At the HSE06@PBE level, a sheet of InGaS2 in R3m (1 layer) shows a calculated bandgap of 2.86 eV.